Calculated properties

Compound & Space group & Theory & Result \\
\hline
monoclinic TlBi$_2$NpO$_8$ (thallium bismuth neptunium oxide) & C2/m & r²SCAN & electron density of states mass 31 m_e; effective density of conduction states at 300 K 4.3e+21 per cm³; distance to the next conduction band 0.27 eV; hole mass 1.5 m_e; hole density of states mass 3.1 m_e; effective density of valence states at 300 K 1.3e+20 per cm³ \\
K2NaTlF6 & Fm-3m & r²SCAN & mean Bader charge (K) 0.91 e; mean Bader charge (Na) 0.90 e; mean Bader charge (Tl) 1.91 e; mean Bader charge (F) -0.77 e \\
CsSmSiS4 & P212121 & r2SCAN+rVV10 & bulk over shear modulus 1.86; longitudinal sound speed 3.44 km/s; transverse sound speed 1.93 km/s; mean sound speed 2.14 km/s; Debye temperature 213 K; minimum lattice thermal conductivity 0.45 W/(m K) \\
monoclinic YTi$_2$TaO$_8$ (yttrium titanium tantalum oxide) & C2/m & r2SCAN + SOC & r2SCAN gap with the coupling 2.80 eV \\
monoclinic NbS$_2$I$_2$ & C2/m & r2SCAN+rVV10 & electron mass within layers 0.81 m_e; electron density of states mass 1.1 m_e; effective density of conduction states at 300 K 2.8e+19 per cm³; distance to the next conduction band 0.53 eV; hole mass 2.3 m_e; hole mass within layers 2.1 m_e \\
Zn2P4O12·8H2O & P-1 & HSE06 & calculated least direct gap 7.11 eV; calculated band gap with spin-orbit coupling 6.96 eV \\
tetragonal CuInI$_4$ (copper indium iodide) & I-4 & r2SCAN+rVV10 & mean Bader basin volume (Cu) 16.6 Å³; mean Bader basin volume (In) 22.0 Å³; mean Bader basin volume (I) 46.3 Å³ \\
C13H22O2 & P21 & r2SCAN+rVV10 & mean Bader basin volume (C) 8.2 Å³; mean Bader basin volume (H) 6.3 Å³; mean Bader basin volume (O) 15.6 Å³ \\